Computed values

amorphous InGaZnO4, In atom (bonded to 5 O; to 6 O without the defect; 3.44 Å from the defect) at interstitial H (charge -1; as H on metal; nearest metals In at 1.8 Å, In at 1.8 Å, Ga at 2.7 Å, Ga at 3.1 Å and In at 3.2 Å) by r2SCAN (remark: such values missed their lab check, which had only other elements; a learned potential made the glass; usually not the lowest form at this charge) -> indium-115 quadrupolar coupling C_Q 142 MHz, electric-field-gradient (EFG) asymmetry η 0.56
amorphous 2:1:1 indium-gallium-zinc oxide, In atom (bonded to 5 O at 2.08 to 2.17 Å), non-defective cell, melt-quench realization 1 by LAK on r2SCAN geometries (remark: such values missed their lab check, which had only other elements; a learned potential made the glass) -> indium-115 quadrupolar coupling C_Q 123 MHz